Q: What does rev-vdW-DF2 give for an adlayer of atomic Sc on Sc/Si-terminated ScSi(010) (axes c < a < b) (supercell area of 1.16 nm²) (remark: at best metastable in rev-vdW-DF2; the program warned about an electronic state)?
A: The work function (12.0 per nm²) is 3.33 eV.

Q: What does GGA-PBEsol give for the band of the bend of GeH bonded to three Ge (2 modes per cell) at the reacting site before the step AsH3(g) + H* → AsH2* + H2(g) (at a surface Ge atom) on hydrogen-covered germanium (111) (1.2 nm² surface cell) (remark: not checked against measurements)?
A: The infrared intensity (per cell, field normal to the surface) is 0.0 km/mol.

Q: What does transition-state theory on optB88-vdW//r2SCAN+rVV10 give for the reaction Ta(NMe2)5 → C10H29N5Ta* + H* (by C-H scission; Ta(NMe2)5 = pentakis(dimethylamido)tantalum) at a full inhibitor layer of butanethiol (bound by BuSH → C4H9S* + ½ H2; 6.1 per nm²), less one molecule per cell, on clean Cu(111) surface (1.48 nm² slab cell, gas phase at 10 Pa) (remark: not checked against measurements; a surface atom is drawn up, over an unknown barrier; from a constrained structure, not a true saddle; the final products' energy is unknown; with estimated vibrations)?
A: The log10 of the net rate per site in s⁻¹, ignoring competing reactions (150 °C) is -28.4, the log10 of the net rate per site in s⁻¹, ignoring competing reactions (250 °C) is -23.3 and the log10 of the net rate per site in s⁻¹, ignoring competing reactions (350 °C) is -19.8.

Task: estimate the ωB97M-V//ωB97X-D3(BJ) result for the gas-phase dissociation C2N2⁺ → CN⁺ + CN (parent molecule: cyanogen) (remark: not checked against measurements; unsure, as CCSD(T) disagrees).
Answer: dissociation energy at 0 K 7.09 eV

Q: What does HSE06-D3(BJ)//r2SCAN+rVV10 give for the etch step (*N)SiF3 + NH3(g) → *NH + SiF3(NH2)(g) (NH3 breaking the last Si-N back bond; once the site has reacted with 2 HF) on β-Si$_3$N$_4$(0001) with 6.0 × 10^14 cm⁻² NH$_2$ and 6.0 × 10^14 cm⁻² NH (1.50 nm² supercell) (remark: r2SCAN+rVV10 missed its lab check on barriers; a higher saddle may lie on the way; the by-product is still bonded; the saddle covers only a later part of the step; the saddle covers only part of the step)?
A: The reverse barrier (from the adsorbed products) is 0.69 eV.

Q: What does HSE06 hybrid DFT give for a carbon–hydrogen defect pair ($\mathrm{C_{O}}$–$\mathrm{H_{i}}$) in beta-gallia (charge 0, spin 1/2, on the O site with 3 Ga at a mean 1.91 Å, about Cs symmetry, nucleus: O with 3 Ga at 1.83 to 1.97 Å, 3.03 Å from the atom with the most spin, mean of 2 alike) (remark: this charge is never the stable one)?
A: The net p spin on the atom (in its PAW sphere) is 0.036 electrons.

Q: What does LAK on r2SCAN geometries give for an In atom (bonded to 5 O; 3.66 Å from the defect) at interstitial H (charge -1; as a hydroxyl; nearest metals Ga at 2.4 Å, Ga at 2.5 Å, In at 2.7 Å, In at 2.7 Å and Ga at 2.7 Å) in amorphous In-Ga mixed oxide with a molar In-to-Ga ratio of 1:1 (remark: such values missed their lab check, which had only other elements; a learned potential made the glass; metals trap two of the electrons, and in HSE06 such forms are almost never as stable as charge +1; includes a lasting rearrangement of the glass)?
A: The quadrupole coupling C_Q of ¹¹⁵In is -73 MHz.

Task: estimate the HSE06 on r2SCAN+rVV10 geometries result for layered hexagonal (held flat) ZnO with Cd on 8.33% of the cation sites (stress-free, one quasi-random Zn44Cd4O48 cell) (remark: this method missed its lab check).
Answer: calculated band gap (counting any defect levels) 2.5 eV

Task: estimate the RPBE//r2SCAN+rVV10 result for the reaction O-MoCl4* + H2O → O-MoCl3(OH)* + HCl (co-reactant's ligand exchange; following O-H* + MoCl5 → O-MoCl4* + HCl; the grafted Mo is bonded to two O of the surface) on hydroxylated monoclinic-phase HfO$_2$ ($\bar{1}$11), OH site density 2.3 per nm² terminal plus 2.3 per nm² bridging (1.31 nm² supercell) (remark: not checked against measurements).
Answer: adsorption energy before reaction (negative if bound) -0.83 eV, reaction energy (from the separated reactants to the separated products) 0.40 eV, reaction energy (from the separated reactants to the separated products, at the best site found) -0.08 eV, reaction energy (from the separated reactants to the adsorbed products, before desorption) 0.31 eV and desorption energy of the gaseous product 0.08 eV

Task: estimate the GGA-PBEsol result for Ca/Zr co-substituted wurtzite AlN with cation-site fractions of 16.7% Ca and 16.7% Zr (σ = 0, monodomain, single SQS configuration, Al$_{32}$Ca$_8$Zr$_8$N$_{48}$) (remark: the same calculation in r2SCAN+rVV10 missed its lab check).
Answer: piezoelectric constant d33 17.9 pm/V, piezoelectric constant d31 -7.3 pm/V, piezoelectric constant d15 -4.5 pm/V and piezoelectric constant d33,f of a clamped film (along c) 9.60 pm/V

Q: What does HSE06 on r2SCAN geometries give for interstitial Si at the Si core of the basal 90° Shockley partial in SiC (P63mc) (4H polytype, Burgers vector 1/3⟨1-100⟩, line along ⟨11-20⟩, glide plane (0001), core structure: glide set, with the double-period reconstruction, one defect per 12.3 Å of line) (remark: the same calculation in r2SCAN missed its lab check in Si)?
A: The binding energy to the dislocation (positive if they attract, Fermi level at mid-gap, charge +1 at the core and +2 in the bulk) is 4.11 eV, the binding energy to the dislocation (positive if they attract, charge +2) is 3.83 eV and the binding energy to the dislocation (positive if they attract, charge 0) is 4.91 eV.

Task: estimate the DFT-LDA result for rock salt Al0.75Sc0.25N with Ge on 6.25% of the cation sites and compensating vacancies on 2.08% of the cation sites (stress-free, one quasi-random Al32Sc12Ge3N48 cell) (remark: the same calculation in HSE06 missed its lab check).
Answer: calculated band gap (counting any defect levels) 1.6 eV

Q: What does transition-state theory with Eckart tunneling on PBE0-D3(BJ)//ωB97X-D3(BJ) give for the gas-phase protolysis MoO2Br2 + N2H4 → MoO2(NH2NH)Br + HBr (remark: the same calculation in ωB97M-V missed its lab check on rates)?
A: The log10 of the rate constant in cm³ molecule⁻¹ s⁻¹ (100 °C, high-pressure limit) is -15.4, the log10 of the rate constant in cm³ molecule⁻¹ s⁻¹ (200 °C, high-pressure limit) is -15.3, the log10 of the rate constant in cm³ molecule⁻¹ s⁻¹ (300 °C, high-pressure limit) is -15.3 and the log10 of the rate constant in cm³ molecule⁻¹ s⁻¹ (400 °C, high-pressure limit) is -15.2.

Task: estimate the B2GP-PLYP-D3(BJ)//ωB97X-D3(BJ) result for the gas-phase electron-impact dissociative ionization ZrFCl$_2$ + e⁻ → Cl⁺ + ZrFCl + 2e⁻ (remark: not checked against measurements).
Answer: thermochemical threshold energy at 0 K 18.26 eV

Q: What does ωB97M-V without VV10//ωB97X-D3(BJ) give for gaseous PHEt (name: ethylhydridophosphorus) (remark: not checked against measurements)?
A: The mean static electronic polarizability is 8.12 Å³.

Q: What does PBEsol + transition-state theory with r2SCAN vibrations give for Al_Ni–V_Ni defect complex in Ni$_5$Al$_3$ intermetallic (#65) (a < b setting) (remark: the same calculation in r2SCAN missed its lab check on diffusion in compounds; a lower path may exist)?
A: The log10 of the defect's own diffusion coefficient in cm²/s at 300 °C (along a) is -21.4.

Task: estimate the r2SCAN meta-GGA result for rhodium at the scandium position ($\mathrm{Rh_{Sc}}$) in scandium trialuminide (#221) (remark: not checked against measurements).
Answer: solution energy (against bulk Rh and bulk Sc) 0.93 eV

Task: estimate the HSE06 hybrid DFT result for the N dopant at the O site of amorphous In-Zn-O with cation ratio In:Zn = 2:1 (O site, first shell in the undefected cell: 2 Zn at 2.07, 2.10 Å + 2 In at 2.17, 2.32 Å) (remark: a learned potential made the glass; not checked against measurements, and a related check on crystals missed; one site in one model).
Answer: reaction energy of filling the O vacancy (negative if favourable) (from ½N2, charge +2 when empty and -1 when filled, Fermi level at the conduction band minimum) 2.24 eV

Q: What does HSE06 + one-dimensional multiphonon theory give for a vacancy of Si next to interstitial Li in diamond cubic Si (Fd-3m) (net spin 2 μB at charge +1 and 3 μB at charge 0) (remark: the spin is unsure; one vibration describes it poorly; such values missed their lab check badly, and real capture can be far faster)?
A: The direct multiphonon capture cross-section at 300 K (hole capture at charge 0) is 1.6e-14 cm², the direct multiphonon capture cross-section at 150 K (hole capture at charge 0) is 3e-14 cm², the direct multiphonon capture cross-section at 450 K (hole capture at charge 0) is 1e-14 cm², the direct multiphonon capture coefficient at 300 K (hole capture at charge 0) is 2.4e-07 cm³/s and the activation energy of the capture cross-section near 300 K (hole capture at charge 0) is -0.03 eV.

Task: estimate the optB88-vdW//rev-vdW-DF2 result for the reaction TaCp(CO)4* → TaCp(CO)3* + CO* on Al-terminated Al3Ta(110) (remark: this method puts whole depositions too far uphill).
Answer: reaction energy (each species adsorbed separately) -1.07 eV

Task: estimate the r2SCAN meta-GGA result for Ba$_3$Hg$_{10}$In intermetallic (#71) (r²SCAN geometry, a < b < c setting).
Answer: ballistic conductance per area (across the (111) plane) 0.281 ×10¹⁵ S/m²

Q: What does optB88-vdW//rev-vdW-DF2 give for the dissociation of adsorbed C$_2$H$_2$ into adsorbed CHC and H on Mo/N-terminated β-Mo$_2$N(001) (remark: the same calculation in rev-vdW-DF2 missed its lab check)?
A: The activation barrier from the adsorbed reactant is 0.40 eV and the energy of the transition state relative to the gas-phase reactant is -2.26 eV.

Q: What does PBE0-D3(BJ)//ωB97X-D3(BJ) give for gaseous C2F5 (name: pentafluoroethyl radical) (remark: this method's mean absolute error is over its lab check's limit)?
A: The adiabatic electron affinity is 1.63 eV.

Q: What does RPBE//rev-vdW-DF2 give for adsorbed Al(iPr-MeAMD)(CH$_3$)$_2$ on NiAl(110) with both Al and Ni in the top layer (iPr-amd: N,N'-diisopropylacetamidinate) (remark: the same calculation in rev-vdW-DF2 missed its lab check)?
A: The adsorption energy (negative if bound) is 0.44 eV and the formation energy (against Al(s), CH4(g), NH3(g) and H2(g)) is 9.04 eV.

Task: estimate the r2SCAN on PBEsol geometries result for randomly placed Si vacancies in RuSi (Pm-3m) (11.8 per 100 lattice sites, or 24% of the Si sites).
Answer: density of states at the Fermi level 0.64 states/(eV atom)

Q: What does CCSD(T)//PBE0-D3(BJ) give for the gas-phase reaction IrBr3 → IrBr2 + Br (remark: not checked against measurements; a ground state's spin is unsure; spin-orbit coupling is treated only roughly; the program warned about an electronic state)?
A: The bond dissociation enthalpy at 298 K is 165.5 kJ/mol.

Q: What does HSE06 on r2SCAN geometries give for GaAs (F-43m) with Zn on 3.7% of the Ga sites (8.1×10²⁰ cm⁻³) (periodic array of neutral dopants, at the undoped r2SCAN lattice, no spin-orbit coupling) (remark: this method missed its lab check)?
A: The rise of the absorption edge is 0.428 eV, the optical effective mass of the holes is 0.406 m_e and the unscreened plasma energy is 1.66 eV.

Task: estimate the ωB97M-V//r2SCAN+rVV10 result for the reaction O-H* + SiMe3(OMe) → O-SiMe3* + MeOH (SiMe3(OMe) = methoxytrimethylsilane) on methylated amorphous SiO2 (a model of SiOCH), with 2.8 Si-CH3 and 1.4 OH per nm² (1.45 nm² cell) (remark: not checked against measurements; one patch of a glass that a learned potential made; the slab may have a lower form).
Answer: reaction energy (from the separated reactants to the adsorbed products) -0.96 eV, reaction energy (from the separated reactants to the separated products) -0.48 eV and desorption energy of the gaseous product 0.48 eV

Q: What does binary-encounter-Bethe (BEB) theory on Hartree-Fock orbitals with an ωB97M-V threshold give for gaseous AlH(tBu) (name: (tert-butyl)hydridoaluminium) (remark: not checked against measurements)?
A: The electron-impact ionization rate coefficient (Maxwellian electrons, kT = 2 eV) is 9.6e-16 m³/s, the electron-impact ionization rate coefficient (Maxwellian electrons, kT = 3 eV) is 5.1e-15 m³/s, the electron-impact ionization rate coefficient (Maxwellian electrons, kT = 5 eV) is 2.6e-14 m³/s and the electron-impact ionization rate coefficient (Maxwellian electrons, kT = 10 eV) is 1.2e-13 m³/s.

Q: What does PBEsol ΔSCF on r2SCAN+rVV10 geometries give for an N atom (bonded to 5 Mo of the surface) of reacted NF3 (split into N (on Mo) and 3 × F (on Mo)) on Mo(110), with half a layer of O in threefold hollows (2×1) (coverage 0.89 per nm²) (remark: not checked against measurements; other products may be lower)?
A: The core-level N 1s binding-energy shift (relative to N bonded to 3 F in gaseous NF3, after adding the adsorbate-free surface's work function) is -11.33 eV.

Q: What does LAK on r2SCAN geometries give for an In atom (bonded to 5 O; 2.70 Å from the defect) at interstitial H (charge +1; as a hydroxyl; nearest metals Zn at 2.6 Å, Ga at 2.7 Å, In at 2.7 Å, Zn at 2.7 Å and Zn at 2.8 Å) in a-InGaZnO$_4$ (cooling rate 270 K/ps) (remark: such values missed their lab check, which had only other elements; a learned potential made the glass)?
A: The quadrupole coupling C_Q of ¹¹⁵In is -313 MHz.

Task: estimate the HSE06 hybrid DFT result for copper at the zirconium position ($\mathrm{Cu_{Zr}}$) in m-zirconium oxide (charge 0, spin 1/2, about C1 symmetry, nucleus: Zr with 7 O at 2.08 to 2.18 Å, 2.08 Å from the atom with the most spin) (remark: hardly checked against measurements for such a metal; the isotropic part is numerically unsure by about 3 MHz; the isotropic part lacks core polarization).
Answer: principal ⁹¹Zr hyperfine value (smallest in size) 12.9 MHz, principal ⁹¹Zr hyperfine value (middle in size) 13.9 MHz and principal ⁹¹Zr hyperfine value (largest in size) 14.7 MHz